DFT results

| formula | symmetry | system | method | remark | highest phonon wavenumber at q = 0 (without LO–TO splitting) [cm^-1] |
|---|---|---|---|---|---|
| MgHg₄S₄Se | No. 160 | - | BEEF-vdW | without LO-TO splitting | 336 |
| Ga₄AlAs₂P₃ | No. 44 | - | PET-OMat-S (machine-learned potential) | without LO-TO splitting | 411 |
| Mg₂YSi₂ | No. 123 | (001) biaxial strain, ε = -0.8% | HSEsol | without LO-TO splitting | 498 |
| ZnHfO3 | R3c | - | r²SCAN+D3(BJ)-ATM | without LO-TO splitting | 763 |
| dialuminum tritelluride (Al₂Te₃) | No. 9 | pressurized to 0.5 GPa | DFT (PBEsol) | without LO-TO splitting | 355 |
| Ti₃IrGa₅ | No. 189 | - | PET-OMat-S (machine-learned potential) | without LO-TO splitting | 247 |
| RaAlInTe₄ | No. 23 | uniaxial [100] strain of +1.2% | DFT (r2SCAN) | without LO-TO splitting | 307 |
| Cr₃N | No. 182 | - | DFT (PBEsol) | without LO-TO splitting | 703 |
| β-MoB | Cmcm | +1% biaxial strain in the (010) plane, other dimensions held | DFT (r2SCAN) | without LO-TO splitting | 663 |
| Cs₂SrH₄ | No. 139 | - | vdW-DF2 | without LO-TO splitting | 1052 |
| MgAuP | P4/nmm | - | DFT (LDA) | without LO-TO splitting | 352 |
| ScKTe2 | P-3m1 | - | DFT (r2SCAN) | without LO-TO splitting | 246 |